crystal, space group, system, method, result, measured
CaGd2O3, I4/mmm, (001) surface, DFT (r2SCAN), specific surface energy 0.8 J m-2, -
CdZn3OHSe3Cl, "P21/m, monoclinic", -, HSE06+D3, calculated bandgap energy 2.5 eV, -
BeIr2SrB, "Fdd2, orthorhombic", -, DFT-PBEsol, net spin moment 0.0 Bohr magnetons per atom, -
GeAs2O7, "P21, monoclinic", neutral oxygen vacancy (V_O), DFT (r2SCAN), total magnetic moment change ΔM upon vacancy formation 0.00 μB, -
MoHfC2, "R-3m, rhombohedral", -, DFT (r2SCAN), mass per unit volume 10.99 g/cm3; formation energy with respect to competing phases 110 meV atom⁻¹; energy of cohesion 7.35 eV atom⁻¹; Fermi-level density of states 0.30 per eV per atom, -
(100)-oriented Ga3CuO5 surface, "C2/m, monoclinic", -, r2SCAN+U+rVV10, specific surface energy 0.9 J m-2, -
Fe2Bi2Ca3O9, "Cmc21, orthorhombic", -, DFT (r2SCAN), incompressibility 38 GPa, -
Mg2Ag2SrLi4Na3Te8, "C2/m, monoclinic", "neutral sodium vacancy (V_Na), Na-rich", DFT (r2SCAN), defect formation enthalpy ΔHf 2.8 eV, -
V2TiO7, "C2/c, monoclinic", -, r2SCAN+U+rVV10, shear modulus μ 85 GPa; elastic modulus 217 GPa, -
TiW2O6, P21/c, no spin, DFT (r2SCAN), volume per atom 11 Å^3/atom, -
Mn8KO16, "P1, triclinic", -, r2SCAN+U, mass per unit volume 4.42 g/cm3, "Mn8KO16 (cryptomelane, C2/m): density = 4.3 g/cm³"
Pt45Y13La6, "R3m, rhombohedral", -, DFT (r2SCAN), net spin moment 0.0 Bohr magnetons per atom, -